Computed values

When a nanosheet of germanium(II) oxide is calculated with MS2, the computed electronic band gap is 2.40 eV.
When Ca₂TiSnO₆ (P4/mmm) is calculated with WC, the computed electronic band gap is 2.96 eV.
We ran SCAN on Li₂NbBiO₆ (R3) (ordered, space group R3, 50% unlike pairs) and found that its computed electronic band gap is 0.60 eV.
When L12 PtAu₃ (Pm-3m) (+1% [111] uniaxial strain) is calculated with r²SCAN, the computed electronic band gap is 0.00 eV.
We ran PBEsol on Sc2InN3 (P4/mmm) (+4.5% uniaxial strain along [001], other dimensions held) and found that its computed electronic band gap is 0.24 eV.
When GaAlN2 (P3m1) (+0.5% uniaxial strain along [1-100]) is calculated with WC, the computed electronic band gap is 2.76 eV.
When GaAl₂Sb₃ (Imm2) is calculated with PBE, the computed electronic band gap is 0.82 eV.
When HfZrTa₂O₈ (Pm) is calculated with SCAN, the computed electronic band gap is 0.00 eV.
We ran WC+SOC on CuPt-ordered In₀.₅Ga₀.₅As (R3m) (under biaxial strain of -0.5% in the (0001) plane) and found that its computed electronic band gap is 0.00 eV. Experimentally, unstrained In0.5Ga0.5As (alloy, F-43m) has a band gap of 0.81 eV.
When ordered CdSe₀.₅Te₀.₅ (P2) is calculated with PBEsol (remark: doubtful: the gap is so narrow that the bands may be crossed or inverted), the computed electronic band gap is 0.10 eV.
When InAlO₃ (R3c) is calculated with GW (G0W0@PBEsol), the computed electronic band gap is 3.85 eV.
When TlAlSSe (R3m) (on the lattice of TlGaSSe) is calculated with PBE, the computed electronic band gap is 0.00 eV.
When tungsten disulphide (P6₃/mmc) (-1% [11-20] uniaxial strain) is calculated with GW (G0W0@PBE), the computed electronic band gap is 1.35 eV. When unstrained WS2 (P63/mmc) is measured, the band gap is 1.35 eV (indirect).
When WMo (R-3m) is calculated with PBE, the computed electronic band gap is 0.00 eV.
We ran RPBE on CrB-type YSi (Cmcm) (+2.4% biaxial strain in the (100) plane) and found that its computed electronic band gap is 0.00 eV. Experimentally, unstrained YSi (Cmcm) has a band gap of 0 eV (metallic, no gap).
We ran PBEsol on ordered W₀.₂₅Mo₀.₇₅ (P4/mmm) and found that its computed electronic band gap is 0.00 eV.